PBEsol+D3(BJ) predicts that substitutional Sn on the Sb site (SnSb) in a sheet of Bi2Sb2SeTe5 (sublattice concentration 1/4) (remark: doubtful: it includes the strain energy of another functional's geometry) has a substitution energy of -0.03 eV. PBE+D3(BJ) gives substitutional Si on the In site (SiIn) in zinc-blende InSb (space group F-43m) (sublattice concentration 1/16) (remark: doubtful: it includes the strain energy of another functional's geometry) a substitution energy of 0.92 eV. PBE+D3(BJ) predicts that substitutional As on the Se site (AsSe) (site 1 of 3) in Al2Se3 (space group Cc) (sublattice concentration 1/18) (remark: doubtful: it includes the strain energy of another functional's geometry) has a substitution energy of 1.86 eV. PET-OMAD-S (machine-learned potential) gives substitutional Sb on the Si site (SbSi) (site 3 of 5) in SiC (space group P3m1) (sublattice concentration 1/20) a substitution energy of 3.54 eV. SevenNet-l3i5+D3(BJ) (machine-learned potential) gives Zn substituting for Ga in zinc-blende GaSb (space group F-43m) (1 in 16) a substitution energy of 0.07 eV. DFT (PBE) gives substitutional Au on the Pt site (AuPt) (site 2 of 3) in Pt3NiAl6 (space group P3m1) (sublattice concentration 1/9) (remark: doubtful: it includes the strain energy of another functional's geometry) a substitution energy of 1.41 eV. DFT (LDA) gives substitutional As on the Te site (AsTe) (site 2 of 6) in InSb3Te6 (space group R3m) (sublattice concentration 1/24) (remark: doubtful: it includes the strain energy of another functional's geometry) a substitution energy of 0.49 eV. PET-OMat-S (machine-learned potential) predicts that substitutional Zn on the Li site (ZnLi) in layered LiTiO2 (sublattice concentration 1/7) has a substitution energy of 3.33 eV. DFT (PBEsol) predicts that Cu substituting for Fe in a sheet of FeGa2S4 (1 in 4) has a substitution energy of -0.02 eV. AM05 gives substitutional P on the Te site (PTe) in TeS3 (space group Im-3m) (sublattice concentration 1/8) (remark: doubtful: it includes the strain energy of another functional's geometry) a substitution energy of -0.46 eV. PET-OMat-S (machine-learned potential) predicts that Ta substituting for W in WMoS3Se (space group P3m1) (1 in 4) (remark: doubtful: it includes the strain energy of another functional's geometry) has a substitution energy of -0.85 eV. DFT (LDA) predicts that Ga substituting for Zn (site 2 of 2) in CdZnS2 (space group R3m) (1 in 8) (remark: doubtful: it includes the strain energy of another functional's geometry) has a substitution energy of 1.20 eV.